First-principles data

Q: What does DFT-r2SCAN give for an In atom (bonded to 5 O; 3.12 Å from the defect) at interstitial H (charge +1; as a hydroxyl; nearest metals In at 2.6 Å, In at 2.6 Å, Ga at 2.8 Å, Zn at 3.1 Å and In at 3.1 Å) in a-InGaZnO₄ at a low density of 5.53 g/cm³ (remark: not checked against measurements; a learned potential made the glass; includes a lasting rearrangement of the glass; without the cell's charged background, about 0.2 eV higher per unit of positive charge; with the core hole its sign may differ)?
A: The initial-state In 1s binding energy relative to the average for indium in the defect-free film is -0.33 eV and the ΔE_B(In 1s, initial state) with respect to the same site in the defect-free cell is 0.01 eV.